Calculated properties

* oxidative attack of H2O2 on the Al–N bond of the AlCl2(H2O)–NH2 cluster model of AlN in water, multistep oxidation in 1 M etchant with 3 extra explicit solvent waters: PBE0-D3(BJ)/SMD//B3LYP-D4 (remark: this method missed its lab check; the change with temperature is unreliable; B3LYP-D4 and ωB97M-V disagree, so the saddle may be misplaced; the metal has fewer neighbors than in many solids, so may react far more easily than its film; the metal may hold too few waters; ωB97M-V's barriers on metals are below measured ones) lg(k/s⁻¹) per bond from Eyring theory at 80 °C and c(etchant) = 1 mol/L -10.6